Simulation summary

r2SCAN+rVV10 gives bis(cyclopentadienyl)dihydridomolybdenum adsorbed on a full inhibitor layer of aniline (bound by aniline → C6H6N* + ½ H2; 2.0 per nm²), less one molecule per cell, on clean W(110) (1.48 nm² surface unit cell) (remark: not checked against measurements) a molecular adsorption energy (negative if bound) of -4.73 eV.

RPBE on r2SCAN geometries gives vacancy-mediated migration of platinum in cubic RuAl (ruthenium monoaluminide) (Pm-3m, #221) (Ru-site species + V_Ru pair, chemical-potential range cut off by elemental precipitation or spontaneous vacancies, stability against other compounds not imposed) (remark: the same calculation in r2SCAN missed its lab check; diffusion in real samples may be far faster) a diffusion activation energy at the equilibrium vacancy concentration under Ru-rich conditions of 3.71 eV and a diffusion activation energy at the equilibrium vacancy concentration under Al-rich conditions of 2.44 eV.